Computed values

cesium tetrafluoroarsenite (space group P2_1) by r2SCAN meta-GGA => minimum arsenic–fluorine bond distance d_min 1.76 Å, minimum cesium–fluorine bond distance d_min 3.05 Å
Fe2Re3 (space group P4_132) by r2SCAN meta-GGA => nearest-neighbour spacing d(Fe–Fe) 2.42 Å, minimum rhenium–iron bond distance d_min 2.61 Å
Co6Ga6La (space group Immm) by r2SCAN meta-GGA => nearest-neighbour spacing d(Co–Co) 2.49 Å, minimum cobalt–gallium bond distance d_min 2.52 Å, minimum lanthanum–gallium bond distance d_min 3.00 Å
ordered Hf0.5Zr1.5Pt (space group P4mm) by r2SCAN meta-GGA => minimum hafnium–platinum bond distance d_min 2.86 Å, minimum zirconium–platinum bond distance d_min 2.88 Å
FrAg3F6 (space group P1) by r2SCAN meta-GGA => minimum silver–fluorine bond distance d_min 2.08 Å, minimum francium–fluorine bond distance d_min 2.96 Å
F6InMnTl (space group P-31c) by r2SCAN+U => minimum indium–fluorine bond distance d_min 2.09 Å, minimum manganese–fluorine bond distance d_min 2.13 Å, minimum thallium–fluorine bond distance d_min 2.80 Å
C2Hf8O (space group C2/m) by r2SCAN meta-GGA => minimum hafnium–carbon bond distance d_min 2.17 Å, minimum hafnium–oxygen bond distance d_min 2.21 Å
NbRu4V3 (space group P4/mmm) by r2SCAN meta-GGA => minimum vanadium–ruthenium bond distance d_min 2.48 Å, minimum niobium–ruthenium bond distance d_min 2.89 Å
Ba2O6TcZr (space group Fm-3m) by r2SCAN meta-GGA => minimum technetium–oxygen bond distance d_min 2.02 Å, minimum zirconium–oxygen bond distance d_min 2.10 Å, minimum barium–oxygen bond distance d_min 2.91 Å
Cs2NaGeSb2 (space group Ibam) by r2SCAN+rVV10 => minimum germanium–antimony bond distance d_min 2.82 Å, minimum sodium–antimony bond distance d_min 3.17 Å, minimum cesium–antimony bond distance d_min 3.79 Å
Tl2MnTe3O12 (space group R-3m) by r2SCAN meta-GGA => minimum manganese–oxygen bond distance d_min 1.88 Å, minimum tellurium–oxygen bond distance d_min 1.88 Å, minimum thallium–oxygen bond distance d_min 2.98 Å
Cl2OTc (space group C2/m) by r2SCAN+rVV10 => minimum technetium–oxygen bond distance d_min 1.84 Å, minimum technetium–chlorine bond distance d_min 2.40 Å
Ag6Mg2Zn (space group P4_2/mnm) by r2SCAN meta-GGA => minimum silver–zinc bond distance d_min 2.73 Å, minimum magnesium–silver bond distance d_min 2.84 Å
CaPd4Sc2Zn (space group R-3m) by r2SCAN meta-GGA => minimum palladium–zinc bond distance d_min 2.59 Å, minimum scandium–palladium bond distance d_min 2.68 Å, minimum calcium–palladium bond distance d_min 2.97 Å
ErGa3 (space group Pm-3m) by r2SCAN meta-GGA => minimum erbium–gallium bond distance d_min 2.97 Å
AgAlGa4 (space group C2/c) by r2SCAN meta-GGA => nearest-neighbour spacing d(Ga–Ga) 2.67 Å, minimum gallium–aluminum bond distance d_min 2.70 Å, minimum silver–aluminum bond distance d_min 2.72 Å